Q: What does SevenNet-l3i5 (machine-learned potential) give for hexagonal CsRbLa2O4 (P-6m2) (-2% strain applied along the [1-100] axis)?
A: The ΔE vs. the undeformed cell is 2.958 meV per atom and the σ (uniaxial, tension positive) is -2.263 GPa.

Q: What does r2SCAN give for rhombohedral LaYScAlO6 (R3) (-1.5% strain applied along the [11-20] axis)?
A: The ΔE vs. the undeformed cell is 2.102 meV per atom and the σ (uniaxial, tension positive) is -3.452 GPa.